Calculated properties

formula, symmetry, case, functional, remark, result
VRuCoSi3, R3m, -1% biaxial strain in the (0001) plane, N12, -, computed energy band gap 0.00 eV
SrPbTi₂O₆, "Pmm2, #25", -, DFT-HSE06, -, computed minimum direct band gap 3.527 eV
VFe2Ni, R-3m, -, MACE-MPA-0 (machine-learned potential), without LO-TO splitting, highest-frequency Γ mode without LO–TO splitting 256 cm^-1
ordered BBr₀.₅I₂.₅, "Pm, #6", at p = 4 GPa, r²SCAN+D3(BJ), -, cell volume per atom 29.5 Å^3/atom
ordered Sn₀.₂₅Ge₀.₅Si₀.₂₅Te₂, "P4̄, #81", -, MACE-MPA-0 (machine-learned potential), without LO-TO splitting, highest-frequency Γ mode without LO–TO splitting 322 cm^-1
ordered BiSeI₀.₅Br₀.₅, "Pm, #6", "+2.4% strain along [001], no Poisson relaxation", DFT (LDA), -, lowest zone-center optical phonon frequency (negative if imaginary) 39.00 cm^-1
ordered As₂Te₂Se₀.₅S₀.₅, "P2/m, #10", -, DFT (LDA), -, bulk modulus B0 41 GPa
LaYO₃, "P6₃/mmc, #194", -, r²SCAN+rVV10, -, formation energy from the elements -3.79 eV per atom
TaIrSi, "F4̄3m, #216", (001) plane strained biaxially by -1.5%, DFT-r2SCAN, -, volumetric mass density 13.00 g cm⁻³; average nearest-neighbor distance ⟨dNN⟩ 2.554 Å; minimum first-shell coordination distance d_min of Ta 2.554 Å; maximum distance from Ta to its first-shell neighbors 2.554 Å; lattice strain perpendicular to the (001) planes 1.764 %
ZnPt2Si2, C2/m, -, MACE-MPA-0 (machine-learned potential), -, cell volume per atom 16.3 Å^3/atom
ordered In₀.₃₇₅Ga₀.₆₂₅P, "R3m, #160", -, PET-OMAD-S (machine-learned potential), -, cell volume per atom 22.1 Å^3/atom
K₂Li₂ThO₄, "C2/m, #12", (001) plane strained biaxially by -2.25%, DFT-PBEsol, -, strain-induced change in total energy 5.337 meV atom⁻¹; mean in-plane stress σ∥ (positive = tensile) -2.375 GPa
Hf₃Co₆AlIn₂, "Immm, #71", -, DFT-r2SCAN, -, cell volume per atom 14.5 Å^3/atom
AsSe2S3F, P1, -, PET-MAD-S 1.6+D3(BJ) (machine-learned potential), -, cell volume per atom 25.1 Å^3/atom
ordered MgSi₀.₅Ge₀.₅O₃, "C2/m, #12", -, TASK, -, computed energy band gap 5.80 eV
BeMn₄Se₂Te₃, "Cm, #8", -, r²SCAN+rVV10, not the ground state, formation energy from the elements -0.63 eV per atom